{"formula": "Fe₂Ir₅Si", "sg": "No. 55", "xc": "r2SCAN", "remark": "not the ground state", "formation enthalpy [eV atom⁻¹]": -0.3}
{"formula": "TaZn", "sg": "No. 129", "xc": "r2SCAN", "formation enthalpy [eV atom⁻¹]": 0.2}
{"formula": "Sr₂Pd₄As₃Pb", "sg": "No. 115", "xc": "LAK", "remark": "doubtful: it includes the strain energy of another functional's geometry", "formation enthalpy [eV atom⁻¹]": -0.6}
{"formula": "Nb4Ni3Rh", "sg": "Pmmm", "xc": "PET-OMat-S (machine-learned potential)", "formation enthalpy [eV atom⁻¹]": -0.2}
{"formula": "Pd₂Ag", "sg": "No. 139", "xc": "HSE06", "remark": "doubtful: it includes the strain energy of another functional's geometry", "formation enthalpy [eV atom⁻¹]": -0.1}
{"formula": "Sc₂PdNi₃Al₂", "sg": "No. 156", "xc": "r2SCAN-L", "remark": "doubtful: it includes the strain energy of another functional's geometry", "formation enthalpy [eV atom⁻¹]": -0.7}
{"formula": "ordered Cd₀.₆Hg₀.₄S₀.₈Se₀.₂", "sg": "No. 44", "xc": "PET-MAD-S 1.6 (machine-learned potential)", "formation enthalpy [eV atom⁻¹]": -0.5}
{"formula": "ordered Cd₀.₈₇₅Hg₀.₁₂₅S₀.₈₇₅Se₀.₁₂₅", "sg": "No. 160", "xc": "r2SCAN", "formation enthalpy [eV atom⁻¹]": -0.7}
{"formula": "Zr6C2N", "sg": "P-31m", "xc": "SevenNet-0 (machine-learned potential)", "formation enthalpy [eV atom⁻¹]": -0.9}
{"formula": "MgZn₂O₃", "sg": "No. 119", "xc": "AM05", "remark": "doubtful: it includes the strain energy of another functional's geometry", "formation enthalpy [eV atom⁻¹]": -1.8}
{"formula": "Mo3Pt5", "sg": "P4/mmm", "xc": "r2SCAN", "formation enthalpy [eV atom⁻¹]": -0.3}
{"formula": "ordered Mg₀.₅Cd₀.₅S₀.₅Te₀.₅", "sg": "No. 160", "xc": "SCAN", "formation enthalpy [eV atom⁻¹]": -0.9}